DFT results

formula	case	theory	remark	IR intensity per cell with the field normal to the surface [km/mol]
α-cristobalite SiO2(101) with 4.9 single silanols per nm²	band of the symmetric N-C stretch of CH3 bonded to N (mixed with the N-N stretch of NH bonded to Hf and N; one mode per cell) at the reacting site after the step O-HfCl3* + Me2NNH2 → O-HfCl2(NHNMe2)* + HCl (earlier: HfCl4 binds at O-H and loses Cl as HCl), 1.6 nm² cell	rev-vdW-DF2	not checked against measurements; the product may have lower forms	1.5